- Mn solute at the fcc Rh Σ3 (111)[1-10] STGB (coherent twin), 1.33 solute atoms per nm²: RPBE (remark: the same calculation in r2SCAN missed its lab check) segregation energy from its most stable site in bulk Rh (negative if bound) (most stable site) -0.06 eV